Computed values

Q: What does r2SCAN0 give for In3Al2P3Sb2 (R3m) (on the lattice of In3Al2P3As2)?
A: The calculated Eg (direct) is 1.343 eV.